DFT results

rev-vdW-DF2 run on β-Si3N4(0001) with 6.0 Si-H and 6.0 NH per nm², band of the bend of NH bonded to two Si (mixed with the antisymmetric Si-N stretch of NH bonded to two Si; 9 modes per cell), 1.5 nm² supercell (remark: such values missed their lab check in r2SCAN+rVV10) finished: harmonic wavenumber (intensity-weighted mean) = 1128 cm-1
r2SCAN+rVV10 run on α-cristobalite SiO2(101) with 4.9 NH2 per nm², band of the symmetric N-H stretch of weakly hydrogen-bonded NH2 bonded to Si (the higher in wavenumber of 2 such; 2 modes per cell) at the reacting site before the step N-H* + Hf(NEtMe)4 → N-Hf(NEtMe)3* + HNEtMe, 1.6 nm² cell (remark: such values missed their lab check in r2SCAN+rVV10; one of several forms of this termination) finished: harmonic wavenumber (intensity-weighted mean) = 3460 cm-1, harmonic wavenumber with D in place of H = 2508 cm-1
RPBE at r2SCAN's lattice run on monoclinic HfO2 in P2_1/c, N–Ba defect pair (N_O–Ba_Hf), charge +2, at a 3-fold site of O, C1 symmetry, local vibrational mode: the highest of 2, mainly a stretch of O-N (remark: its lab check passed, but had no case like this) finished: harmonic wavenumber = 1085 cm-1
DFT-r2SCAN run on diamond cubic Si, substitutional Be (Be_Si), charge -1, C3v but nearly Td symmetry, local vibrational mode: the highest of 2, mainly a stretch of Si-Be, degenerate (remark: a nearby empty level may soften the modes too much) finished: harmonic wavenumber = 589 cm-1, harmonic wavenumber (64-site cell) = 575 cm-1, harmonic wavenumber (³⁰Si in place of ²⁸Si at a Si 2.20 Å from the defect's Be) = 586 cm-1
rev-vdW-DF2 run on hydroxyl-terminated α-Al2O3(0001) (15.3 μ-OH/nm²), band of the bend of OH bonded to two Al (the 2nd highest in wavenumber of 3 such; one mode per cell) at the reacting site before the step O-H* + MoOCl4 → O-MoOCl3* + HCl, 1.4 nm² supercell (remark: such values missed their lab check in r2SCAN+rVV10; less sure, as it couples to atoms that were held) finished: harmonic wavenumber = 790 cm-1
DFT-PBEsol run on otherwise hydrogen-terminated Ge(110) surface, band of the torsion of SiH bonded to Ge (mixed with the bend of H bonded to Ge and Si; one mode per cell) at the reacting site after the step SiH3* → SiH* + H2(g) (at two bonded surface atoms (Ge-SiH3 and Ge-H)), 1.4 nm² supercell (remark: the product may have lower forms) finished: harmonic wavenumber = 413 cm-1